DFT results

## hydroxylated monoclinic HfO2(001), with 7.6 bridging OH per nm², surface Hf atom (bonded to 8 O; 4.2 Å below the adsorbate-free surface's top heavy atom) beside reacted F2 (split into 2 × F (on Hf)), coverage 0.95 per nm²
r2SCAN+rVV10 results
remark: other products may be lower
shortest bond length Hf-O: 2.04 Å
longest bond length Hf-O: 2.49 Å